First-principles data

When a (001)-oriented slab of AuHf<sub>2</sub>Pt (about 13 Å thick, orientation given in the ordered crystal's axes, with titanium in place of the outermost hafnium) is calculated with PBEsol, the calculated band gap is 0.00 eV.